{"compound": "an extra Ag atom in amorphous ZrSiO4", "system": "mean over cells' lowest sites", "method": "PBEsol on r2SCAN geometries", "remark": "not checked against measurements; a learned potential made the glass; a charge between them is left out, as it didn't stay on the guest", "ε(+/-) − Ev [eV]": 3.21}
{"compound": "a-SiO2 (4.1 OH/nm²)", "system": "band of the bend of OH bonded to Si (the 2nd highest in wavenumber of 3 such; one mode per cell) at the reacting site before the step O-H* + SiMe3(OMe) → O-SiMe2(OMe)* + CH4, 1.5 nm² cell", "method": "rev-vdW-DF2", "remark": "not checked against measurements; one small patch, and a learned potential made the glass", "IR intensity per cell from the dynamic dipole normal to the surface [km/mol]": 0.2}
{"compound": "NO on Ge(100)-(2×1) with each dimer atom capped by a single Cl", "system": "coverage 0.78 per nm², reacted: its N on 2 Ge, inserted into a surface bond, and in the surface 1 Ge-Ge bond opened", "method": "r2SCAN+rVV10", "remark": "not checked against measurements; other products may be lower", "energy change on reactive adsorption of the gas-phase molecule (negative if exothermic) [eV]": -0.60}
{"compound": "monoclinic HfO2(001) hydroxylated to 7.6 bridged OH groups/nm²", "system": "surface Hf atom (bonded to 6 O, and to O of the adsorbate; 1.1 Å below the adsorbate-free surface's top heavy atom) beside intact adsorbed MoO2Cl2, coverage 0.95 per nm²", "method": "r2SCAN on r2SCAN+rVV10 geometries", "ground-state Bader charge of Hf [e]": 2.65, "Hf Bader charge (core-hole state, incl. hole charge) [e]": 2.80}
{"compound": "As-substituted ZnSe (F-43m, Se-site dopant fraction 6.25%, dopant concentration 1.4×10²¹ cm⁻³)", "system": "periodic array of neutral dopants, at the undoped r2SCAN lattice, no spin-orbit coupling", "method": "LAK on r2SCAN geometries", "remark": "not checked against measurements", "depth of EF below the valence-band edge for rigid undoped-host bands with the same hole count [eV]": 0.220, "D(EF) for rigid bands of the pure host at matched hole density [per eV per cm³]": 9.7e+21}
{"compound": "V_O + NH complex near the a-SiO2/a-InGaZnO4 interface", "system": "0.7 Å into the amorphous InGaZnO4 from interface 2", "method": "HSE06 hybrid DFT", "remark": "one site in one model; a lower structure may be missing; not checked against measurements", "Eb (positive if bound) relative to an isolated NH radical at fixed charge +2 [eV]": 2.32, "E_bind(NH) (relative to the isolated radical, Fermi energy at the VBM of amorphous InGaZnO4, positive if exothermic) [eV]": 2.32, "BE vs. free NH radical (mid-gap EF in a-InGaZnO4, positive = bound) [eV]": 2.32, "BE w.r.t. free NH radical (EF at amorphous InGaZnO4 CB minimum, positive = bound) [eV]": 4.60}
{"compound": "rutile germania", "system": "Mn substituting for Ge, net spin 3 μB at charge 0 and 4 μB at charge -1", "method": "HSE06 hybrid DFT", "remark": "a lower electronic state was found; such energies were too low in their lab check", "vertical optical emission energy, conduction band to defect, charge 0 before capture [eV]": 0.13, "Franck-Condon photoionization energy for electron release from charge -1 [eV]": 2.43, "classical (Franck-Condon) emission energy for radiative hole capture at charge -1 [eV]": 1.35, "vertical valence-band-to-defect transition energy, initial charge 0 [eV]": 3.64}
{"compound": "amorphous In-Ga-Zn oxide (In:Ga:Zn = 5:1:6)", "system": "O atom (bonded to 2 In and 2 Zn; 3.25 Å from the defect) at an O vacancy (charge +2; the missing O was bonded to 2 In and 2 Zn; nearest metals Zn at 2.2 Å, In at 2.2 Å, Zn at 2.6 Å, In at 2.6 Å and Ga at 3.3 Å)", "method": "HSE06 on r2SCAN geometries", "remark": "such values missed their lab check; a learned potential made the glass", "¹⁷O quadrupole coupling C_Q (eQV_zz/h) [MHz]": 2.23}
{"compound": "amorphous oxide with a metal composition of In:Ga:Zn = 2:3:1", "system": "O atom (bonded to 2 In and 1 Ga at 1.84 to 2.18 Å), defect-free, quenched sample 8", "method": "LAK on r2SCAN geometries", "remark": "such values missed their lab check; a learned potential made the glass", "¹⁷O quadrupole coupling C_Q (eQV_zz/h) [MHz]": 4.52}
{"compound": "niobium disilicide", "space_group": "P6222", "system": "Cu substituting for Nb, rich limits set by the pure elements or spontaneous vacancies, ignoring other compounds", "method": "r2SCAN meta-GGA", "remark": "not checked against measurements", "solution energy of Cu under Nb-rich conditions, relative to bulk Cu [eV]": 3.59, "solution energy of Cu under Si-rich conditions, relative to bulk Cu [eV]": 1.98}
{"compound": "reaction Ta(cyclo[CCHCHCHCH])(CO)4* → Ta(CO)4* + cyclo[CCHCHCHCH]* on N-terminated ε-TaN(10-11)", "method": "harmonic transition-state theory on optB88-vdW//rev-vdW-DF2", "remark": "the same calculation in rev-vdW-DF2 missed its lab check on barriers", "lg(k_rev/s⁻¹) at 300 °C, site-normalised, unit coverages": -3.5}
{"compound": "S_N defect near the interface of Si3N4 with the polar faces of GaN", "system": "3.9 Å into the GaN from interface 1, the Ga face, (0001), of GaN against Si3N4", "method": "HSE06 hybrid DFT", "remark": "one site in one model; shallow levels aren't counted", "defect charge q stable over the whole GaN bandgap [e]": 1}